DFT results

Compound	Space group	Functional	Result
BeMgSe₂	I4̄2d	Boltzmann equation in the hybrid HSE06	proportion of lattice thermal conductivity due to interband phonon tunnelling at room temperature (Boltzmann transport, HSE06) 1.00 %; κ_L anisotropy (max/min) at room temperature from the HSE06 phonon BTE 1.16; HSE06-BTE phonon thermal conductivity at room temperature, minimised over all directions 17.30 W m⁻¹ K⁻¹; mean relative phonon linewidth at room temperature (BTE, HSE06) 0.60 %; average lattice thermal conductivity at room temperature (HSE06) 19.1 W m⁻¹ K⁻¹
VBa₂Cl₆	P2₁/c	Boltzmann equation in the hybrid HSE06	proportion of lattice thermal conductivity due to interband phonon tunnelling at room temperature (Boltzmann transport, HSE06) 19.80 %; mean relative phonon linewidth at room temperature (BTE, HSE06) 5.12 %